DFT results

At the ωB97M-V (PySCF) level, the formation of H3Sn–SiHF–I by insertion of SiHF into H3Sn–I shows a BE of the complex of 33.69 kJ mol⁻¹, an activation barrier for insertion of -12.07 kJ mol⁻¹ and an E(products) − E(reactants) of -176.33 kJ mol⁻¹.
According to OrbMol (a learned potential, on PBE0 structures), the pathway for Al(CH3) insertion into the H3Si-NH2 bond has a BE of the complex of 25.61 kJ mol⁻¹, an activation barrier for insertion of 42.53 kJ mol⁻¹ and an E(products) − E(reactants) of -155.99 kJ mol⁻¹.
At the OrbMol (a learned potential, on PBE0 structures) level, the insertion of SiHF into H3Si-PH2 shows a BE of the complex of 43.21 kJ mol⁻¹, an activation barrier for insertion of 37.27 kJ mol⁻¹ and an E(products) − E(reactants) of -177.97 kJ mol⁻¹.
At the CCSD(T) at the basis limit level, the pathway for AlH insertion into the H3Si-NH2 bond shows a BE of the complex of 36.23 kJ mol⁻¹, an activation barrier for insertion of 28.93 kJ mol⁻¹ and an E(products) − E(reactants) of -169.51 kJ mol⁻¹.
According to ωB97M-V (PySCF, def2-TZVPD, basis: jun-cc-pV(T+d)Z), the pathway for SiF(NH2) insertion into the H3Ge-NH2 bond has a BE of the complex of 39.69 kJ mol⁻¹, an activation barrier for insertion of 20.17 kJ mol⁻¹ and an E(products) − E(reactants) of -202.27 kJ mol⁻¹.
According to OrbMol (a learned potential, on PBE0 structures), the formation of Cl3Si–Al(CH3)–Cl by insertion of Al(CH3) into Cl3Si–Cl has a BE of the complex of 9.21 kJ mol⁻¹ and an E(products) − E(reactants) of -184.31 kJ mol⁻¹.
At the MP2 (Psi4, basis: jun-cc-pV(Q+d)Z) level, the pathway for AlH insertion into the H3Si-NHSiH3 bond shows a BE of the complex of 45.37 kJ mol⁻¹, an activation barrier for insertion of 31.70 kJ mol⁻¹ and an E(products) − E(reactants) of -176.11 kJ mol⁻¹.
At the ωB97M-V (PySCF) level, the pathway for BF insertion into the H3Si-NH2 bond shows a BE of the complex of 3.34 kJ mol⁻¹, an activation barrier for insertion of 24.24 kJ mol⁻¹ and an E(products) − E(reactants) of -257.10 kJ mol⁻¹.
According to OrbMol (a learned potential, on PBE0 structures), the insertion of GaH into H3Ge-OH has a BE of the complex of 27.76 kJ mol⁻¹, an activation barrier for insertion of 28.64 kJ mol⁻¹ and an E(products) − E(reactants) of -127.33 kJ mol⁻¹.
According to OrbMol (a learned potential, on PBE0 structures), the insertion of SiHCl into Cl2HSi-NH2 has a BE of the complex of 72.35 kJ mol⁻¹, an activation barrier for insertion of -24.12 kJ mol⁻¹ and an E(products) − E(reactants) of -167.63 kJ mol⁻¹.
At the CCSD(T) at the basis limit level, the formation of H3Ge–AlF–F by insertion of AlF into H3Ge–F shows a BE of the complex of 25.86 kJ mol⁻¹, an activation barrier for insertion of 14.87 kJ mol⁻¹ and an E(products) − E(reactants) of -215.77 kJ mol⁻¹.
According to CCSD(T) at the basis limit, the insertion of SiHF into H3Si-Cl has a BE of the complex of 18.20 kJ mol⁻¹, an activation barrier for insertion of 14.71 kJ mol⁻¹ and an E(products) − E(reactants) of -197.72 kJ mol⁻¹.
According to ωB97M-V (PySCF, basis: jun-cc-pV(Q+d)Z), the pathway for AlF insertion into the H3Sn-PH2 bond has a BE of the complex of 12.19 kJ mol⁻¹, an activation barrier for insertion of 85.54 kJ mol⁻¹ and an E(products) − E(reactants) of -86.73 kJ mol⁻¹.
At the CCSD(T) at the basis limit level, the pathway for Al(SH) insertion into the H3Si-OH bond shows a BE of the complex of 33.62 kJ mol⁻¹, an activation barrier for insertion of 26.21 kJ mol⁻¹ and an E(products) − E(reactants) of -142.79 kJ mol⁻¹.
At the CCSD(T) at the basis limit level, the pathway for SiFCl insertion into the H3Ge-OSiH3 bond shows a BE of the complex of 52.96 kJ mol⁻¹, an activation barrier for insertion of -20.95 kJ mol⁻¹ and an E(products) − E(reactants) of -254.58 kJ mol⁻¹.
At the OrbMol (a learned potential, on PBE0 structures) level, the pathway for GaF insertion into the H3Ge-NHSiH3 bond shows a BE of the complex of 26.67 kJ mol⁻¹, an activation barrier for insertion of 110.79 kJ mol⁻¹ and an E(products) − E(reactants) of -57.00 kJ mol⁻¹.
According to ωB97M-V (Psi4, def2-TZVPD), the insertion of BCl into H3Si-Cl has a BE of the complex of 6.86 kJ mol⁻¹, an activation barrier for insertion of 25.15 kJ mol⁻¹ and an E(products) − E(reactants) of -234.78 kJ mol⁻¹.
According to MP2 (Psi4), the insertion of Al(CH3) into H3Ge-OH has a BE of the complex of 42.55 kJ mol⁻¹, an activation barrier for insertion of -22.47 kJ mol⁻¹ and an E(products) − E(reactants) of -266.55 kJ mol⁻¹.
According to OrbMol (a learned potential, on PBE0 structures), the formation of H3Ge–AlH–Cl by insertion of AlH into H3Ge–Cl has a BE of the complex of 12.24 kJ mol⁻¹, an activation barrier for insertion of 30.22 kJ mol⁻¹ and an E(products) − E(reactants) of -216.09 kJ mol⁻¹.
According to ωB97M-V (Psi4, basis: jun-cc-pV(Q+d)Z), the formation of H3Si–SiCl(NH2)–I by insertion of SiCl(NH2) into H3Si–I has a BE of the complex of 12.83 kJ mol⁻¹, an activation barrier for insertion of 56.14 kJ mol⁻¹ and an E(products) − E(reactants) of -113.48 kJ mol⁻¹.
At the r2SCAN (PySCF) level, the insertion of SiCl2 into H3Ge-Cl shows a BE of the complex of 21.58 kJ mol⁻¹, an activation barrier for insertion of 19.97 kJ mol⁻¹ and an E(products) − E(reactants) of -194.17 kJ mol⁻¹.
According to MP2 (Psi4), the pathway for SiHBr insertion into the H3Ge-NH2 bond has a BE of the complex of 113.89 kJ mol⁻¹, an activation barrier for insertion of -47.36 kJ mol⁻¹ and an E(products) − E(reactants) of -274.27 kJ mol⁻¹.
According to CCSD(T) at the basis limit, the pathway for SiH2 insertion into the H3Si-PH2 bond has a BE of the complex of 97.70 kJ mol⁻¹, an activation barrier for insertion of -16.03 kJ mol⁻¹ and an E(products) − E(reactants) of -226.43 kJ mol⁻¹.
At the CCSD(T) (PySCF, jul-cc-pV(D+d)Z) level, the pathway for Ge(OH)2 insertion into the H3Sn-NH2 bond shows a BE of the complex of 72.19 kJ mol⁻¹, an activation barrier for insertion of 29.86 kJ mol⁻¹ and an E(products) − E(reactants) of -73.61 kJ mol⁻¹.